Calculated properties

- MgZnS2 [No. 26], (010) slab, 20.3 Å thick: HSE surface energy 0.58 J/m²
- L12 VCo3, (311) slab, 6.3 Å thick: MACE-MPA-0 (machine-learned potential) surface energy 2.92 J/m²
- GdCuO3 [Pnma], (100) surface, 6.2 Å film: GGA-PBEsol surface energy 1.02 J/m²
- Ir3Co [No. 166], (11-20) slab, 5.4 Å thick: GGA-PBEsol surface energy 3.27 J/m²
- Sr2Sb2Te [I4/mmm], (100) surface, 8.6 Å film: r²SCAN surface energy 0.45 J/m²
- Fe3Al2B2 [No. 65], (110) slab, 5.7 Å thick: SevenNet-l3i5 (machine-learned potential) surface energy 2.75 J/m²
- Ga2Al2PSb3 [No. 8], (010) slab, 10.5 Å thick: HSE surface energy 0.58 J/m²
- CoPtCu4 [No. 164], (10-10) slab, 4.5 Å thick: EAM (force field) surface energy 2.01 J/m²
- CrIr [No. 123], (110) slab, 16.8 Å thick: GGA-PBEsol (remark: doubtful: the cells may be in different spin or electronic states, so their differences needn't come from the stated change) surface energy 3.38 J/m²
- TiNi3Zn2 [No. 164], (10-10) slab, 3.5 Å thick: LDA (remark: doubtful: it includes the strain energy of another functional's geometry) surface energy 2.28 J/m²
- SnCoGe [F-43m], (110) surface, 18.7 Å film: LDA (remark: doubtful: it includes the strain energy of another functional's geometry) surface energy 1.24 J/m²
- BaY2S3 [No. 164], (10-10) slab, 10.3 Å thick: GGA-PBEsol surface energy 1.33 J/m²
- RhNiCu2 [R-3m], (11-20) surface, 6.4 Å film: GGA-PBEsol surface energy 2.28 J/m²
- Ca2Hf3O8 [C2/m], (100) surface, 15.7 Å film: LDA (remark: doubtful: it includes the strain energy of another functional's geometry) surface energy 0.84 J/m²
- CsKSiH6 [F-43m], (110) surface, 11.4 Å film: PBEsol+D3(BJ) (remark: doubtful: it includes the strain energy of another functional's geometry) surface energy 0.34 J/m²
- LaNb2Al4 [No. 139], (100) slab, 14.0 Å thick: HSE03 (remark: doubtful: it includes the strain energy of another functional's geometry) surface energy 1.63 J/m²
- Co2NiAg [No. 139], (100) slab, 7.1 Å thick: r²SCAN surface energy 1.67 J/m²
- BaMg5Pt2 [Immm], (010) surface, 12.2 Å film: GGA-PBEsol surface energy 0.79 J/m²
- LiMnF4 [No. 14], (010) slab, 4.6 Å thick: HSE surface energy 0.31 J/m²
- ScZr4In [No. 65], (010) slab, 7.1 Å thick: LDA (remark: doubtful: it includes the strain energy of another functional's geometry) surface energy 2.17 J/m²
- MgZn4Se4Te [No. 44], (100) slab, 8.2 Å thick: GGA-PBEsol surface energy 0.39 J/m²
- MgZrCo2 [No. 225], (110) slab, 8.6 Å thick: HSEsol+SOC (remark: doubtful: it includes the strain energy of another functional's geometry) surface energy 2.40 J/m²
- Ag3Cu [No. 129], (100) slab, 5.7 Å thick: r²SCAN surface energy 1.16 J/m²
- Zn5S3Se2 [No. 44], (100) slab, 7.7 Å thick: HSE (remark: doubtful: it includes the strain energy of another functional's geometry) surface energy 0.40 J/m²